DFT results

Ni4Al3In [Im-3m], In-site Ga, 1/4 substitution; DFT (LDA); average DOS within approximately ±0.4 eV of the Fermi level: 0.458 states/eV per atom
Y5Ir3 [P4/ncc]; DFT (r2SCAN); average DOS within approximately ±0.4 eV of the Fermi level: 0.629 states/eV per atom
YPdAl [P31m]; AM05; average DOS within approximately ±0.4 eV of the Fermi level: 0.666 states/eV per atom
W2Mo [P-3m1]; DFT (PBE); average DOS within approximately ±0.4 eV of the Fermi level: 0.531 states/eV per atom
TaMoS2Se2 [P-6m2], Mo-site Sb, 1/4 substitution; PBE+D3(BJ) (remark: doubtful); average DOS within approximately ±0.4 eV of the Fermi level: 0.527 states/eV per atom
Pt2SSe3 [P3m1]; DFT (LDA); average DOS within approximately ±0.4 eV of the Fermi level: 0.247 states/eV per atom
CoCdAs [P4/nmm]; DFT (PBEsol); average DOS within approximately ±0.4 eV of the Fermi level: 0.621 states/eV per atom; spin polarisation near the Fermi level: -11.50 %; highest spin moment of any atom: 0.659 μB
TaWMo2Si8 [Pmmm], neutral O interstitial, 24 atoms per supercell; r2SCAN+rVV10; average DOS within approximately ±0.4 eV of the Fermi level: 0.185 states/eV per atom